At the DFT (r2SCAN) level, a Zn atom (bonded to 4 O; 3.63 Å from the defect) at an O vacancy holding two H (charge 0; as two H on metals; the missing O was bonded to 1 Ga and 3 Zn; nearest metals Ga at 1.7 Å, Zn at 2.2 Å, Zn at 2.4 Å, Zn at 2.5 Å and Zn at 3.3 Å) in amorphous GaZnO_x (Ga/Zn = 1/2) (remark: not checked against measurements; a learned potential made the glass; includes a lasting rearrangement of the glass; with the core hole its sign may differ) shows an initial-state Zn 1s binding-energy shift (relative to its element's mean in the defect-free film) of -0.15 eV and an initial-state Zn 1s binding-energy shift (relative to the same atom without the defect) of -0.05 eV.
At the DFT (r2SCAN) level, a Zn atom (bonded to 4 O; 3.61 Å from the defect) at an O vacancy (charge +2; the missing O was bonded to 2 Ga and 2 Zn; nearest metals Ga at 1.9 Å, Zn at 2.4 Å, Ga at 2.4 Å, Zn at 2.5 Å and Zn at 3.6 Å) in amorphous In-Ga-Zn oxide (In:Ga:Zn = 2:1:3) (remark: not checked against measurements; a learned potential made the glass; includes a lasting rearrangement of the glass; without the cell's charged background, about 0.2 eV higher per unit of positive charge; with the core hole its sign may differ) shows an initial-state Zn 1s binding-energy shift (relative to its element's mean in the defect-free film) of 0.00 eV and an initial-state Zn 1s binding-energy shift (relative to the same atom without the defect) of -0.09 eV.